First-principles data

SiO2 on (001) silicon (model 2), Si atom (bonded to 1 O at 1.64 Å and 3 Si at 2.36 to 2.40 Å; 2.3 Å into the Si from the interface) in a stack by HSE06 ΔSCF (remark: atoms' shifts narrowly missed their lab check; one small model of the interface; the frozen core made Si's shifts 12% too large in test molecules) -> core-level Si 2p binding-energy shift (relative to the mean line inside the Si) 0.88 eV
4H-SiC with SiO2 films on its polar faces, Si atom (bonded to 4 C at 1.88 to 1.89 Å; 6.4 Å into the 4H-SiC from the interface at the C face (000-1) of 4H-SiC) in a stack by HSE06 ΔSCF (remark: atoms' shifts narrowly missed their lab check; one small model of the interface; the frozen core made Si's shifts 12% too large in test molecules) -> core-level Si 2p binding-energy shift (relative to the mean line inside the 4H-SiC) 0.03 eV